{"formula": "c-In2O3", "case": "Ir_{In}, charge +1, spin 1/2, on the In site with 6 O at a mean 2.18 Å, about Ci symmetry, nucleus: In with 6 O at 2.13 to 2.26 Å, 3.35 Å from the atom with the most spin, mean of 2 alike", "xc": "DD-PBE0 on HSE06 geometries", "e²Qq/h of ¹¹⁵In [MHz]": 155, "∫(ρ↑ − ρ↓) dV over the atom's Voronoi cell [electrons]": -0.001}